Calculated properties

According to r2SCAN+rVV10, a shorted capacitor of tetragonal (P4mm) PbTiO3 (001) between RuO2-ended SrRuO3(001) electrodes (25 cation planes thick, ending in PbO, cubic perovskite SrRuO3 strained to fit the film, abrupt single-domain model, planes counted from the interface that the polarization points away from) (remark: not checked against measurements) has a DOS(E<sub>F</sub>) of cation plane 25 of 0.12 per eV per cation.